When orthorhombic HfO8Si3 (No. 71) is calculated with DFT-PBEsol, the volumetric mass density is 5.982 g/cm³, the nearest-neighbor distance averaged over all atoms is 1.808 angstrom, the unit-cell parameter a is 5.693 angstrom, the cell length b is 6.037 angstrom, the unit-cell parameter c is 6.313 angstrom and the mean Hf-site bond distance (CN = 6) is 2.012 angstrom. When trigonal ordered W0.5Mo0.5B2 (No. 164) ((0001)-plane biaxial strain: +1.2%) is calculated with DFT-PBEsol, the unit-cell parameter a is 3.038 angstrom, the unit-cell parameter c is 27.68 angstrom, the volumetric mass density is 9.699 g/cm³, the nearest-neighbor distance averaged over all atoms is 1.946 angstrom, the shortest B nearest-neighbour distance is 1.754 angstrom and the longest center-to-vertex distance in the B coordination polyhedron is 1.873 angstrom.